First-principles data

transition-state theory on optB88-vdW//r2SCAN+rVV10 predicts that the reaction MoOF4 → MoOF3* + F* on OH-terminated amorphous Ta2O5 (4.7 OH nm⁻²) (surface cell area 1.27 nm², p = 10 Pa) (remark: r2SCAN+rVV10 missed its lab check on sticking probabilities; includes a surface proton's move; one patch of a glass that a learned potential made; the product can fall back, so it assumes a further step that takes 1 s; the slab has a lower form; with estimated vibrations) has a log10(r_net / s⁻¹) per site at 150 °C, competing reactions neglected of -5.5, a log10(r_net / s⁻¹) per site at 250 °C, competing reactions neglected of -4.3, a log10(r_net / s⁻¹) per site at 350 °C, competing reactions neglected of -4.5 and a log10(r_net / s⁻¹) per site at 450 °C, competing reactions neglected of -5.7.
transition-state theory on optB88-vdW//r2SCAN+rVV10 predicts that the reaction O-H* + Ru(PhEt)(Et-chd) → O-Ru(PhEt)(Et-chd·H)* (Ru(PhEt)(Et-chd) = (1-ethyl-1,4-cyclohexadiene)(ethylbenzene)ruthenium) at a full inhibitor layer of (dimethylamino)trimethylsilane (bound by SiMe3(NMe2) + H* → SiC3H9* + C2H7N; 0.7 per nm²) on methylated amorphous SiO2 (a model of SiOCH), with 2.8 Si-CH3 and 1.4 OH per nm² (1.45 nm² cell, gas at 10 Pa) (remark: not checked against measurements; a spectator ligand has slipped on or left its metal; crowded by its periodic images; one patch of a glass that a learned potential made; the product can fall back, so it assumes a further step that takes 1 s; the slab may have a lower form; with estimated vibrations) has a log10(r_net / s⁻¹) per site at 150 °C, competing reactions neglected of -14.2, a log10(r_net / s⁻¹) per site at 250 °C, competing reactions neglected of -12.9 and a log10(r_net / s⁻¹) per site at 350 °C, competing reactions neglected of -13.4.
transition-state theory on r2SCAN+rVV10 predicts that the reaction RuO4 → RuO4* (with its Ru=O added across a bond of the surface's Si, which opens) on amorphous Si3N4 with 4.3 F and 4.3 NH per nm² (1.16 nm² cell, gas at 10 Pa) (remark: this method missed its lab check on sticking probabilities; its edge-sharing tetrahedra may be unusually reactive; one patch of a glass that a learned potential made; the product can fall back, so it assumes a further step that takes 1 s; the slab has a lower form; with estimated vibrations) has a log10(r_net / s⁻¹) per site at 150 °C, competing reactions neglected of -11.3, a log10(r_net / s⁻¹) per site at 250 °C, competing reactions neglected of -11.7, a log10(r_net / s⁻¹) per site at 350 °C, competing reactions neglected of -11.9 and a log10(r_net / s⁻¹) per site at 450 °C, competing reactions neglected of -12.1.
transition-state theory on r2SCAN+rVV10 predicts that the reaction O-H* + Hf(MeCp)2Me2 → O-Hf(MeCp)2Me* + CH4 (Hf(MeCp)2Me2 = dimethylbis(methylcyclopentadienyl)hafnium) on OH-terminated amorphous Al2O3 (7.2 OH nm⁻²) (surface cell area 2.22 nm², p = 10 Pa) (remark: this method missed its lab check on sticking probabilities; includes a surface proton's move; one patch of a glass that a learned potential made; the slab has a lower form) has a log10(r_net / s⁻¹) per site at 150 °C, competing reactions neglected of 4.1, a log10(r_net / s⁻¹) per site at 250 °C, competing reactions neglected of 3.9, a log10(r_net / s⁻¹) per site at 350 °C, competing reactions neglected of 3.0 and a log10(r_net / s⁻¹) per site at 450 °C, competing reactions neglected of 2.2.
transition-state theory on optB88-vdW//r2SCAN+rVV10 gives the reaction aniline → C6H6N* + H* (by C-H scission, on the surface's metal atoms) on (110)-oriented Mo with a (2×1) superstructure of O in threefold hollows (one O per two surface Mo atoms) (surface cell area 1.12 nm², p = 10 Pa) (remark: r2SCAN+rVV10 missed its lab check on sticking probabilities; assumes that the H is carried off; with estimated vibrations) a log10(r_net / s⁻¹) per site at 150 °C, competing reactions neglected of -1.1, a log10(r_net / s⁻¹) per site at 250 °C, competing reactions neglected of -0.1, a log10(r_net / s⁻¹) per site at 350 °C, competing reactions neglected of -0.3 and a log10(r_net / s⁻¹) per site at 450 °C, competing reactions neglected of -0.4.
transition-state theory on optB88-vdW//r2SCAN+rVV10 predicts that the reaction O-H* + HfI4 → O-HfI3* + HI at a full inhibitor layer of bis(dimethylamino)dimethylsilane (bound by SiMe2(NMe2)2 + H* → SiC4H12N* + C2H7N; 1.7 per nm²), less one molecule per cell, on OH-terminated amorphous HfO2 (6.7 OH nm⁻²) (surface cell area 1.19 nm², p = 10 Pa) (remark: not checked against measurements; from a constrained structure, not a true saddle; one patch of a glass that a learned potential made; other bonds change too; the top may be a constrained point on the way into the layer; with estimated vibrations) has a log10(r_net / s⁻¹) per site at 150 °C, competing reactions neglected of 4.0, a log10(r_net / s⁻¹) per site at 250 °C, competing reactions neglected of 3.9 and a log10(r_net / s⁻¹) per site at 350 °C, competing reactions neglected of 3.9.
transition-state theory on rev-vdW-DF2//r2SCAN+rVV10 predicts that the reaction Hf(NMe2)4 → C8H23HfN4* + H* (by C-H scission; Hf(NMe2)4 = tetrakis(dimethylamido)hafnium) at a full inhibitor layer of HCOOH (bound by HCOOH → CHO2* + ½ H2; 7.4 per nm²), less one molecule per cell, on bare (110) face of tungsten (surface cell area 1.48 nm², p = 10 Pa) (remark: not checked against measurements; assumes that the H is carried off; with estimated vibrations) has a log10(r_net / s⁻¹) per site at 150 °C, competing reactions neglected of -9.5, a log10(r_net / s⁻¹) per site at 250 °C, competing reactions neglected of -9.0 and a log10(r_net / s⁻¹) per site at 350 °C, competing reactions neglected of -8.6.
transition-state theory on r2SCAN+rVV10 gives the reaction O-H* + Ru(EtCp)2 → O-Ru(EtCp)* + EtCpH (Ru(EtCp)2 = bis(ethylcyclopentadienyl)ruthenium) at a full inhibitor layer of trimethoxy(propyl)silane (bound by Si(nPr)(OMe)3 + H* → SiC5H13O2* + CH4O; 1.8 per nm²) on H/O/TiN(111) with a full O layer on the next-layer N sites and an H:O ratio of 1:3, H sitting on O (surface cell area 1.62 nm², p = 10 Pa) (remark: not checked against measurements; an unconfirmed saddle; with estimated vibrations) a log10(r_net / s⁻¹) per site at 150 °C, competing reactions neglected of -24.5, a log10(r_net / s⁻¹) per site at 250 °C, competing reactions neglected of -20.0 and a log10(r_net / s⁻¹) per site at 350 °C, competing reactions neglected of -16.9.
transition-state theory on rev-vdW-DF2//r2SCAN+rVV10 predicts that the reaction Ru(tmm)(CO)3 → Ru(tmm)(CO)2* + CO (Ru(tmm)(CO)3 = tricarbonyl(trimethylenemethane)ruthenium) at a full inhibitor layer of 3-hexyne (bound by hexyne + H* → C6H11*; 2.7 per nm²) on OH-terminated amorphous TiO2 (4.1 OH nm⁻²) (surface cell area 1.46 nm², p = 10 Pa) (remark: not checked against measurements; no saddle was found; one patch of a glass that a learned potential made; the products lie above the transition state; with estimated vibrations) has a log10(r_net / s⁻¹) per site at 150 °C, competing reactions neglected of -25.3, a log10(r_net / s⁻¹) per site at 250 °C, competing reactions neglected of -20.5 and a log10(r_net / s⁻¹) per site at 350 °C, competing reactions neglected of -17.2.
transition-state theory on optB88-vdW//r2SCAN+rVV10 gives the reaction Ru(EtCp)2 → C14H17Ru* + H* (by C-H scission; Ru(EtCp)2 = bis(ethylcyclopentadienyl)ruthenium) at a full inhibitor layer of ethanol (bound by EtOH → C2H5O* + ½ H2; 5.4 per nm²), less one molecule per cell, on bare (0001) face of cobalt (surface cell area 1.47 nm², p = 10 Pa) (remark: not checked against measurements; an unconfirmed saddle; assumes that the H is carried off; the reference layer relaxed to a lower form; with estimated vibrations) a log10(r_net / s⁻¹) per site at 150 °C, competing reactions neglected of -8.9, a log10(r_net / s⁻¹) per site at 250 °C, competing reactions neglected of -7.4 and a log10(r_net / s⁻¹) per site at 350 °C, competing reactions neglected of -6.4.
transition-state theory on r2SCAN+rVV10 predicts that the reaction HfCp(NMe2)3 → C11H22HfN3* + H* (by C-H scission; HfCp(NMe2)3 = (cyclopentadienyl)tris(dimethylamido)hafnium) at a full inhibitor layer of hexanethiol (bound by HexSH → C6H13S* + ½ H2; 6.1 per nm²) on bare Cu(111) (1.48 nm² cell, gas at 10 Pa) (remark: not checked against measurements; a surface atom is drawn up, over an unknown barrier; from a constrained structure, not a true saddle; its electronic state is in doubt; the final products' energy is unknown; with estimated vibrations) has a log10(r_net / s⁻¹) per site at 150 °C, competing reactions neglected of -56.9, a log10(r_net / s⁻¹) per site at 250 °C, competing reactions neglected of -46.5 and a log10(r_net / s⁻¹) per site at 350 °C, competing reactions neglected of -39.4.
transition-state theory on r2SCAN+rVV10 predicts that the reaction Hf(NMe2)4 → Hf(NMe2)3* + NMe2* (Hf(NMe2)4 = tetrakis(dimethylamido)hafnium) at a full inhibitor layer of butylphosphonic acid (bound by BuPO3H2 + OH* → PC4H10O3* + H2O; 5.6 per nm²), less one molecule per cell, on Cu2O(100) with 5.6×10¹⁴ cm⁻² bridging OH (copper native oxide model) (surface cell area 1.43 nm², p = 10 Pa) (remark: not checked against measurements; from a constrained structure, not a true saddle; the final products' energy is unknown; the reference layer relaxed to a lower form; with estimated vibrations) has a log10(r_net / s⁻¹) per site at 150 °C, competing reactions neglected of -84.7, a log10(r_net / s⁻¹) per site at 250 °C, competing reactions neglected of -69.5 and a log10(r_net / s⁻¹) per site at 350 °C, competing reactions neglected of -59.2.
transition-state theory on r2SCAN+rVV10 gives the reaction N-H* + Ru(acac)2(CO)2 → N-Ru(acac)(CO)2* + Hacac (Ru(acac)2(CO)2 = bis(acetylacetonato)dicarbonylruthenium) on AlN(0001) with 0.75 ML NH2 + 0.25 ML NH3 on the surface Al atoms (surface cell area 1.00 nm², p = 10 Pa) (remark: this method missed its lab check on sticking probabilities; a higher saddle may lie on the way; crowded by its periodic images; no saddle was found; the polar slab has an unscreened field) a log10(r_net / s⁻¹) per site at 150 °C, competing reactions neglected of -9.1, a log10(r_net / s⁻¹) per site at 250 °C, competing reactions neglected of -7.3, a log10(r_net / s⁻¹) per site at 350 °C, competing reactions neglected of -6.4 and a log10(r_net / s⁻¹) per site at 450 °C, competing reactions neglected of -5.7.
transition-state theory on r2SCAN+rVV10 gives the reaction [C5H14NSi]* + HfCl4 → Cl* + [C5H14NSi]HfCl3* at a full inhibitor layer of (dimethylamino)trimethylsilane (bound by SiMe3(NMe2) → SiC5H14N* + ½ H2; 0.9 per nm²) on bare NiSi(010), in the setting Pnma, whose b is the shortest axis (1.13 nm² cell, gas at 10 Pa) (remark: not checked against measurements; the product can fall back, so it assumes a further step that takes 1 s; the slab has a lower form; with estimated vibrations) a log10(r_net / s⁻¹) per site at 150 °C, competing reactions neglected of -24.2, a log10(r_net / s⁻¹) per site at 250 °C, competing reactions neglected of -19.4 and a log10(r_net / s⁻¹) per site at 350 °C, competing reactions neglected of -16.6.
transition-state theory on HSE06-D3(BJ)//r2SCAN+rVV10 gives the reaction O-[C3H9Si]* + HfCl4 → O-HfCl3* + [C3H9Si]Cl at a full inhibitor layer of (dimethylamino)trimethylsilane (bound by SiMe3(NMe2) + H* → SiC3H9* + C2H7N; 3.4 per nm²), less one molecule per cell, on OH-terminated amorphous InGaZnO4 (6.9 OH nm⁻²) (surface cell area 1.16 nm², p = 10 Pa) (remark: not checked against measurements; includes a rearrangement of the surface; one patch of a glass that a learned potential made; the slab has a lower form; with estimated vibrations) a log10(r_net / s⁻¹) per site at 150 °C, competing reactions neglected of -7.9, a log10(r_net / s⁻¹) per site at 250 °C, competing reactions neglected of -6.5 and a log10(r_net / s⁻¹) per site at 350 °C, competing reactions neglected of -5.6.
transition-state theory on rev-vdW-DF2//r2SCAN+rVV10 predicts that the reaction [C6H5N]H* + Hf(NMe2)4 → [C6H5N]Hf(NMe2)3* + HNMe2 (Hf(NMe2)4 = tetrakis(dimethylamido)hafnium) at a full inhibitor layer of aniline (bound by aniline → C6H6N* + ½ H2; 1.9 per nm²) on bare Ru(0001) (1.57 nm² cell, gas at 10 Pa) (remark: not checked against measurements; with estimated vibrations) has a log10(r_net / s⁻¹) per site at 150 °C, competing reactions neglected of -1.8, a log10(r_net / s⁻¹) per site at 250 °C, competing reactions neglected of -2.8 and a log10(r_net / s⁻¹) per site at 350 °C, competing reactions neglected of -3.4.
transition-state theory on r2SCAN+rVV10 predicts that the reaction SiMe2(NMe2)2 → SiC6H18N2(H)* (in which the surface's O-H bond parts, with what it took from the surface in brackets; SiMe2(NMe2)2 = bis(dimethylamino)dimethylsilane) on disordered RuO2 adlayer on Ru(0001) with surface OH coverage of 3.8 per nm² (model of native RuOx on Ru) (surface cell area 1.57 nm², p = 10 Pa) (remark: this method missed its lab check on sticking probabilities; includes a change of the surface's moments; includes a rearrangement of the surface; no saddle was found; one patch of a glass that a learned potential made; the product can fall back, so it assumes a further step that takes 1 s) has a log10(r_net / s⁻¹) per site at 150 °C, competing reactions neglected of 3.8, a log10(r_net / s⁻¹) per site at 250 °C, competing reactions neglected of 0.3, a log10(r_net / s⁻¹) per site at 350 °C, competing reactions neglected of -2.1 and a log10(r_net / s⁻¹) per site at 450 °C, competing reactions neglected of -3.8.
transition-state theory on ωB97M-V//r2SCAN+rVV10 gives the reaction Si-H* + HfCp2Me2 → Si-Hf(C5H5)2Me* + CH4 (HfCp2Me2 = bis(cyclopentadienyl)dimethylhafnium) on silicon (100) surface, 2×1 dimer reconstruction, with one hydrogen atom on each dimer atom (surface cell area 1.18 nm², p = 10 Pa) (remark: r2SCAN+rVV10 missed its lab check on sticking probabilities) a log10(r_net / s⁻¹) per site at 150 °C, competing reactions neglected of -9.1, a log10(r_net / s⁻¹) per site at 250 °C, competing reactions neglected of -7.8, a log10(r_net / s⁻¹) per site at 350 °C, competing reactions neglected of -6.9 and a log10(r_net / s⁻¹) per site at 450 °C, competing reactions neglected of -6.3.
transition-state theory on rev-vdW-DF2//r2SCAN+rVV10 predicts that the reaction [C4H9S]* + HfCl4 → Cl* + [C4H9S]HfCl3 at a full inhibitor layer of butanethiol (bound by BuSH → C4H9S* + ½ H2; 5.4 per nm²), less one molecule per cell, on bare (111) face of platinum (surface cell area 1.67 nm², p = 10 Pa) (remark: not checked against measurements; no saddle was found; the products lie above the transition state; with estimated vibrations) has a log10(r_net / s⁻¹) per site at 150 °C, competing reactions neglected of -4.6, a log10(r_net / s⁻¹) per site at 250 °C, competing reactions neglected of -2.5 and a log10(r_net / s⁻¹) per site at 350 °C, competing reactions neglected of -1.1.
transition-state theory on rev-vdW-DF2//r2SCAN+rVV10 gives the reaction C6H11* + H2 → C6H12 + H* at a full inhibitor layer of 3-hexyne (bound by hexyne + H* → C6H11*; 3.0 per nm²) on monoclinic ZrO2(-111), hydroxylated (4.5 bridging OH per nm²) (surface cell area 1.33 nm², p = 10 Pa) (remark: r2SCAN+rVV10 missed its lab check on layers' densities and losses; the adsorbed and transition states count from slightly different forms of the surface; the reference surface relaxed to a lower form; with estimated vibrations) a log10(r_net / s⁻¹) per site at 150 °C, competing reactions neglected of -29.6, a log10(r_net / s⁻¹) per site at 250 °C, competing reactions neglected of -23.5, a log10(r_net / s⁻¹) per site at 350 °C, competing reactions neglected of -19.4 and a log10(r_net / s⁻¹) per site at 450 °C, competing reactions neglected of -16.5.
transition-state theory on optB88-vdW//r2SCAN+rVV10 gives the reaction HfCl4 → HfCl3* + Cl* at a full inhibitor layer of butanethiol (bound by BuSH + OH* → C4H9S* + H2O; 5.7 per nm²) on wurtzite CoO(0001) with 5.7 bridging OH per nm² (a model of cobalt's native oxide) (1.40 nm² cell, gas at 10 Pa) (remark: not checked against measurements; a structure isn't fully relaxed; from a constrained structure, not a true saddle; the final products' energy is unknown; this method nearly closes the oxide's gap; with estimated vibrations) a log10(r_net / s⁻¹) per site at 150 °C, competing reactions neglected of -36.9, a log10(r_net / s⁻¹) per site at 250 °C, competing reactions neglected of -30.0 and a log10(r_net / s⁻¹) per site at 350 °C, competing reactions neglected of -25.3.